DFT results

r2SCAN run on Ba2BiZnO6 (space group No. 225) finished: spin polarisation of the current, negative for the minority spin = -94 %, lowest plasma frequency of any direction = 2.33 eV, highest plasma frequency of any direction = 2.33 eV, resistivity times mean free path = 23.4 10⁻¹⁶ Ω m², resistivity times mean free path, along the best axis = 23.4 10⁻¹⁶ Ω m², resistivity times mean free path, along the worst axis = 23.4 10⁻¹⁶ Ω m²
r2SCAN+rVV10 run on InGa3Hf6N6Cl6 (space group P-3) finished: volume = 18.6 Å³ per atom
r2SCAN+rVV10 run on KPOF5 (space group No. 2) finished: bulk modulus = 28 GPa
r2SCAN run on NiRuAl2 (space group P4/mmm) finished: bulk modulus = 202 GPa